Simulation summary

Co$_5$Cu$_2$(100) slab (Immm, no. 71), 4.9 Å thick / AM05 / density of states within about 0.2 eV of the Fermi energy 1.073 states/eV per atom / maximum spin magnetic moment on a single atom 1.866 Bohr magnetons
Sr2PtI (P21/m), (100) surface, 12.3 Å film / TM (remark: doubtful) / density of states within about 0.2 eV of the Fermi energy 0.397 states/eV per atom
CrTa$_4$, (100)-oriented film, approximately 7 Å thick, {210} in cubic notation, with niobium replacing the outermost tantalum / HSE06 / density of states within about 0.2 eV of the Fermi energy 0.768 states/eV per atom
Ga$_2$IrLaRu(100) slab (I$\bar{4}$m2, no. 119), 4.4 Å thick / vdW-DF-cx / density of states within about 0.2 eV of the Fermi energy 0.732 states/eV per atom